DFT results

crystal  space group  system  functional  strain normal to the (0001) plane [%]
NbWAl10  P312  -0.75% biaxial strain in the (0001) plane  DFT (PBE)  0.362
trigonal ordered ZnS₀.₈₇₅Se₀.₁₂₅  P3m1  -1.5% biaxial strain in the (0001) plane  DFT (PBE)  0.914
SnHfO3  R-3  -3% biaxial strain in the (0001) plane  r²SCAN+rVV10  2.870
rhombohedral ordered In₁.₅Al₀.₅O₃  R3  -1.2% biaxial strain in the (0001) plane  DFT (PBEsol)  1.133
GeSb2Se4  R-3m  -1.5% biaxial strain in the (0001) plane  DFT (PBEsol)  2.408
Pt3TeSe5  P3m1  +1.5% biaxial strain in the (0001) plane  PBE+D3(BJ)  -1.878
rhombohedral Zn₂CdMgO₄  R3m  -1.5% biaxial strain in the (0001) plane  DFT (PBE)  1.105
rhombohedral ordered Sn₀.₄Ge₀.₂Si₀.₄  R3m  +1% biaxial strain in the (0001) plane  DFT (PBEsol)  -0.451
Hf2ZrS3Se3  P3m1  -1.5% biaxial strain in the (0001) plane  r²SCAN+D3(BJ)  0.614
trigonal SnNbS₂Se₂  P3m1  -1.6% biaxial strain in the (0001) plane  rev-vdW-DF2  0.948
hexagonal ordered Si₀.₅Ge₀.₅  P6₃mc  -4.5% biaxial strain in the (0001) plane  DFT (PBEsol)  2.025
NiZnInSb  P3m1  +1.5% biaxial strain in the (0001) plane  DFT (PBE)  -0.854